Computed values

[r2SCAN] Y2Ru2Te (space group R-3m, #166): lowest optical vibration at Γ = 82 cm⁻¹, highest vibration at Γ, without the longitudinal shift = 191 cm⁻¹
[r2SCAN] Ruddlesden–Popper NaNdTiO4 (space group P4/nmm, #129): static dielectric constant = 22.9
[LDA] Sr2(BH4)I3 (space group P3m1, #156): formation energy = -1.00 eV/atom
[r2SCAN] Sc2Mo2AlC2N (space group P63/mmc, #194) (remark: the magnetic order is undecided): magnetic moment = 0.00 μB/atom